OH-terminated amorphous SiO2 (4.1 OH nm⁻²), tricarbonyl(trimethylenemethane)ruthenium adsorbed on a full inhibitor layer of (tert-butyl)(dimethylamino)dimethylsilane (bound by SiMe2(tBu)(NMe2) + H* → SiC6H15* + C2H7N; 2.1 per nm²), less one molecule per cell,, A = 1.45 nm², P = 10 Pa; transition-state theory on HSE06-D3(BJ)//r2SCAN+rVV10 (remark: not checked against measurements; one patch of a glass that a learned potential made; the slab has a lower form; with estimated vibrations); log10 of the equilibrium fractional coverage by the intact molecule, ignoring reactions (250 °C): -7.9